Calculated properties

formula	case	functional	remark	result
Pca2_1 HfO2 (111) slab in vacuum (5 cation layers)	polar axis c, with 1 × (F⁻ added on the positive face and H⁺ added on the negative face) per 45 Å² cell	r2SCAN+rVV10	not checked against measurements	ECN of cation layer 1 from the P+ surface 5.8; ECN of cation layer 2 from the P+ surface 6.8; ECN of cation layer 3 from the P+ surface 6.8; ECN of cation layer 4 from the P+ surface 6.8; ECN of cation layer 5 from the P+ surface 5.9
isolated slab with 5 metal-atom layers built from bulk P21/c ZrO2 in the (-111) orientation	with 1 × (3 O replaced by 2 N) on each face per 44 Å² cell	r2SCAN+rVV10	not checked against measurements	ECN of cation layer 1 from each surface, averaged over the two sides 5.4; ECN of cation layer 2 from each surface, averaged over the two sides 6.8; ECN of cation layer 3 from each surface, averaged over the two sides 6.7
unsupported (001) thin film of brookite-phase TiO2 with 6 cation layers	indexed on a 9.2 × 5.4 × 5.1 Å cell, with 2 × (O added as a peroxide) on each face per 50 Å² cell	r2SCAN+rVV10	not checked against measurements	CN_eff (cation layer 1 from the higher-E_vac side) 4.8; CN_eff (cation layer 2 from the higher-E_vac side) 5.7; CN_eff (cation layer 3 from the higher-E_vac side) 5.8; CN_eff (cation layer 4 from the higher-E_vac side) 5.8; CN_eff (cation layer 5 from the higher-E_vac side) 5.7; CN_eff (cation layer 6 from the higher-E_vac side) 5.4
T-phase (P42/nmc) Hf0.5Zr0.5O2 (100) film with 8 layers of metal ions and vacuum on both sides	indexed on a 3.6 × 3.6 × 5.2 Å cell, Hf and Zr in alternate planes, with 3 × (O replaced by NH) on each face per 37 Å² cell	r2SCAN+rVV10	not checked against measurements; it may have no barrier to the lower form; only metastable	ECN of cation layer 1 from each surface, averaged over the two sides 5.5; ECN of cation layer 2 from each surface, averaged over the two sides 6.6; ECN of cation layer 3 from each surface, averaged over the two sides 6.9; ECN of cation layer 4 from each surface, averaged over the two sides 6.7